Y2TaPd9 (P4/mmm), neutral Y-on-Pd antisite (site 4 of 4), 24-atom cell, from the pure elements
functional: r2SCAN
formation energy: 2.1 eV

AgCuInGaSe4 (I-4, tetragonal), Zn_In defect, substituted fraction x = 1/4
functional: r2SCAN-L
calculated widest gap near the Fermi level: 0.354 eV
calculated gap between filled and empty levels: 0.000 eV

TiB (titanium monoboride) (Pnma, orthorhombic), Ga_B defect, doped with 12.5% gallium
functional: r2SCAN
lattice constant a: 6.230 Å
lattice constant b: 3.125 Å
lattice constant c: 4.633 Å
mean distance from the doped site to its 2 nearest neighbours: 2.090 Å
change in volume per atom: 6.438 %

RhPd4Zn5 (P4/mmm, tetragonal)
functional: r2SCAN
lattice constant a: 3.047 Å
lattice constant c: 14.82 Å

BaCaCdAsBi (Cmc21), (100) surface, 6.8 Å film
functional: PBEsol
surface energy: 0.7 J/m2

PdNiSb (F-43m, cubic), (110) surface plane, 10.4-Å-thick slab
functional: MACE-MPA-0 (machine-learned potential)
surface energy: 0.9 J/m2

Ti5Pd (Cmmm, orthorhombic), (100) surface plane, 6.6-Å-thick slab
functional: MEAM (force field)
surface energy: 2.6 J/m2

YHBrI (P-3m1, trigonal), nanosheet, 2-layer
functional: MS0
mean electron effective mass: 1.49 m_e

Li9SiGe2 (Immm, orthorhombic)
functional: LDA
calculated band gap: 0.0 eV

BaPdCl4 (Pbcn, orthorhombic), (010) surface plane, 18.6-Å-thick slab
functional: MACE-MPA-0 (machine-learned potential)
surface energy: 0.2 J/m2

CsLi2Sb (Pmmn)
functional: r2SCAN-L
mean electron effective mass: 0.28 m_e

HfSSe (P21/m, monoclinic), nanosheet, number of layers: 1
functional: r2SCAN+D3(BJ)
electron affinity: 5.0 eV